ZrCu4Al (P6/mmm)
functional: r2SCAN meta-GGA
energy width ΔE of the hyperbolic window: 0.00 eV
mean interband ε″ (800–2500 nm): 36

SrSc4O6 (Cmcm)
functional: r2SCAN meta-GGA
V/N: 12.1 A^3/atom

RbCuSbCl6 (P1)
functional: r2SCAN+rVV10
minimum Cu–Cl interatomic distance: 2.24 Å
minimum Sb–Cl interatomic distance: 2.44 Å
minimum Rb–Cl interatomic distance: 3.14 Å

BaCu4Ge2 (Cmmm)
functional: r2SCAN meta-GGA
magnitude of the Ge quadrupole coupling constant: 26.6 MHz
highest pure quadrupole resonance frequency of germanium: 4.30 MHz

Cs2Zn2O3 (C2/m)
functional: r2SCAN meta-GGA
mean Bader basin volume V_Bader of Cs: 31.0 Å^3
mean Bader basin volume V_Bader of Zn: 11.1 Å^3
mean Bader basin volume V_Bader of O: 15.4 Å^3

TlMnScBr6 (P-31c)
functional: r2SCAN+U+rVV10
electron DOS effective mass: 6.6 m_0
effective density of states for electrons at T = 300 K: 4.2e+20 cm^-3
ΔE to next CB (same spin): 0.01 eV
effective mass (holes): 1.9 m_0
DOS effective mass m*_DOS (holes): 2.4 m_0
N_V (300 K): 9.6e+19 cm^-3

Ti2TeS2 (P2_1/m)
functional: r2SCAN meta-GGA
small-sphere absorption in water over the 400–700 nm range: 16 μm²/μm³
small-sphere absorption in water over the 700–1350 nm range: 7.3 μm²/μm³

C4H4CuO6 (P2_12_12)
functional: HSE06 hybrid DFT
maximum absolute local magnetic moment on Cu (atomic-sphere integration): 0.78 Bohr magnetons

LaCeAl2O6 (R32)
functional: r2SCAN+U
energy above the convex hull: 0.0 meV per atom
theoretical density: 6.58 g cm⁻³

ZrCoRuGa (F-43m)
functional: r2SCAN meta-GGA
calculated band gap: 0.00 eV

HfTi2Au6 (C2/m)
functional: r2SCAN meta-GGA
formation energy: -0.44 eV per atom

Hf2Zr6Co3Au (C222)
functional: r2SCAN meta-GGA
formation energy: -0.22 eV per atom

Fe3CoB4 (Pm)
functional: r2SCAN meta-GGA
density of states at the Fermi energy: 0.41 per eV per atom

CeAmZr2O7 (Imma)
functional: r2SCAN+U
b-axis hole mass m_h,b: 9.8 m_0
hole effective mass along the a axis: 36 m_0

Sc3MoB7 (Cmcm)
functional: r2SCAN meta-GGA
formation energy: -0.78 eV per atom

Mg2MnAsO6 (P1)
functional: r2SCAN+U
minimum As–O interatomic distance: 1.77 Å
minimum Mn–O interatomic distance: 1.89 Å
minimum Mg–O interatomic distance: 1.99 Å

Cs6HgBr5 (C2/m)
functional: r2SCAN+rVV10
energy above the convex hull: 111 meV per atom
cohesion energy: 2.71 eV per atom
theoretical density: 3.99 g cm⁻³
formation energy with SOC: -1.652 eV per atom

CoAl2 (Fddd)
functional: r2SCAN meta-GGA
reflection dip wavelength λ_dip: 470 nm
R at the reflectance dip: 40 %

Sc5Ge2Te2 (Cmce)
functional: r2SCAN meta-GGA
mean Bader basin volume V_Bader of Sc: 12.5 Å^3
mean Bader basin volume V_Bader of Ge: 29.5 Å^3
mean Bader basin volume V_Bader of Te: 38.0 Å^3

La4Cu2O (I4/mmm)
functional: r2SCAN meta-GGA
Cu-site V_zz: 7.17 ×10²¹ V/m²
Cu quadrupolar asymmetry parameter η_Q: 0.00
magnitude of the Cu quadrupole coupling constant: 38.2 MHz
highest pure quadrupole resonance frequency of copper: 19.1 MHz
O-site V_zz: 3.19 ×10²¹ V/m²
O quadrupolar asymmetry parameter η_Q: 0.00

CaAuGaAl (Amm2)
functional: r2SCAN meta-GGA
ρλ product along the least favorable axis: 32.9 ×10⁻¹⁶ Ω m²

yttrium niobate (C2/m)
functional: r2SCAN shifted to the HSE06 gap
direct optical absorption onset E_onset at 1 μm⁻¹: 5.44 eV
calculated energy difference ΔE (absorption onset minus band gap): 0.57 eV
direct optical absorption onset E_onset at 10 μm⁻¹: 5.49 eV
direct-transition absorption coefficient α(589 nm): 0.00 per μm
ideal PCE at 0.5 μm absorber thickness (direct transitions only): 0.0 %

LaIn3 (P6_3/mmc)
functional: r2SCAN meta-GGA
reflectivity (450 nm): 67 %
reflectivity (550 nm): 72 %
reflectivity (633 nm): 73 %
reflectivity (650 nm): 73 %

Fe6NiPd5 (Immm)
functional: r2SCAN meta-GGA
average Bader charge of Fe: 0.53 e
average Bader charge of Ni: -0.16 e
average Bader charge of Pd: -0.60 e